DFT results

PdLa2N2 (I4/mmm) was studied in r²SCAN, where its mean La Bader volume equals 19.6 Å³, its mean Pd Bader volume equals 22.6 Å³ and its mean N Bader volume equals 13.9 Å³.
Mg3Pt2Sn2 (P63/mmc) was studied in r²SCAN, where its mean Mg Bader volume equals 6.5 Å³, its mean Pt Bader volume equals 35.5 Å³ and its mean Sn Bader volume equals 24.9 Å³.
Within r²SCAN, ScAuGe (P-62m) is found to have an imaginary part of the dielectric constant due to interband transitions at 3 eV of 22 and an imaginary part of the dielectric constant due to interband transitions at 5 eV of 9.5.
Within r²SCAN, SnCrNaS4 (Pm) is found to have a shortest Cr–S bond length of 2.43 Å, a shortest Sn–S bond length of 2.54 Å and a shortest Na–S bond length of 2.90 Å.